DFT results

Compound  Symmetry  System  Method  Remark  CBM effective mass [m₀]  experiment
Li2HgGeS2Se2  Fmm2  -  DFT (LDA)  -  0.16  -
ordered MgS0.125Se0.875  P3m1  (0001) in-plane biaxial strain of -4.5%  DFT-r2SCAN  -  0.23  -
GaInS3  Cmc21  -  rev-vdW-DF2  -  0.19  -
perovskite BiSrO3  -  (010) in-plane biaxial strain of -1.5%  DFT-r2SCAN  -  0.37  -
Ag3K2CsC6  C2/m  with the lattice vectors of RbK2Ag3C6  DFT-HSE06  doubtful  0.52  -
SiO2  P1  uniaxial strain ∥ [100]: -1%  DFT-HSE06  -  0.58  SiO2 (amorphous): electron mass = 0.5 m_e (film, tunnelling effective mass, thermally grown thin oxide, Fowler-Nordheim tunnelling)
BiSb3P4Se4  P1  -  rVV10  -  0.19  -
C3H5AuClN  P21/m  at 8 GPa  rVV10  doubtful: the cell isn't fully relaxed  1.61  -
Sr2SnS3  C2/c  -  GLLB-SC  -  0.41  -
Ga2B4As3Sb3  P3m1  -  r2SCAN+rVV10  -  0.16  -
moissanite-6H (SiC)  -  shear strain of +2.25% between the [1-100] and [11-20] directions  SCAN  -  0.49  unstrained SiC (6H, P63mc): electron mass = 0.69 m_e
CdSrBa2Te4  P2/m  -  DFT-HSE06  -  0.17  -